DFT results

r²SCAN gives Sr(N₃)F in P2₁/m (remark: has imaginary modes) a softest phonon mode frequency (negative if unstable) of -27 cm⁻¹, a frequency of the highest phonon mode of 2263 cm⁻¹ and a maximum ωLO(Γ) of 2261 cm⁻¹.
r²SCAN predicts that ZnS in P3m1 has a mean Zn on-site force constant of 113 N/m and a mean S on-site force constant of 155 N/m.
r2SCAN + spin-orbit coupling predicts that negative charge carriers (e⁻) in SrInF₅ in C2/c has a thermoelectric power at 300 K and a carrier density of 1e+18 cm⁻³ of -434 μV K⁻¹, a thermoelectric power at 300 K and a carrier density of 1e+19 cm⁻³ of -241 μV K⁻¹ and a thermoelectric power at 300 K and a carrier density of 1e+20 cm⁻³ of -84 μV K⁻¹.
r2SCAN + spin-orbit coupling predicts that CaTi₂SnO₆ in Amm2 has an intrinsic Seebeck coefficient along the a axis at 900 K of -709 μV K⁻¹, a b-axis Seebeck coefficient αb (undoped, T = 900 K) of -245 μV K⁻¹ and an intrinsic Scc(900 K) of 1211 μV K⁻¹.